First-principles data

Task: estimate the OFR2 result for Ta₂W₃Ti₂ (No. 166).
Answer: E_form 0.0 eV/atom

Task: estimate the rev-vdW-DF2 result for Pb₃CdSe₄ (No. 38) (external pressure of 1 GPa).
Answer: strong-absorption onset (α = 10 μm⁻¹) 1.380 eV, reflectance at 589 nm 50.96 %, real part of the complex refractive index at 589 nm 4.877, real part of the complex refractive index at 193 nm 1.012 and extinction coefficient at 193 nm 1.717